- a shorted capacitor of wurtzite Al0.86Sc0.14N (0001) between N-ended NbN(111) electrodes, 8 cation planes thick, ordered alloy with zigzag chains of the rarer cation, rock-salt NbN strained to fit the film, single domain: TASK on r2SCAN+rVV10 geometries (remark: not checked against measurements; an electrode reconstructed; an interface reacted) out-of-plane electric field Ez inside the film (negative if antiparallel to P) -3.3 MV/cm
- short-circuited Rh(001)/PbTiO₃(001)/Rh(001) capacitor with a tetragonal P4mm film, 16 cation layers, TiO₂ below, PbO above, fcc Rh lattice-matched to the film, abrupt interfaces, monodomain, polarization oriented away from the top interface: r2SCAN+rVV10 (remark: not checked against measurements; carriers spilled into the film in r2SCAN+rVV10, so barriers and fields reflect a pinned band edge, not the interface) out-of-plane electric field Ez inside the film (negative if antiparallel to P) -4.4 MV/cm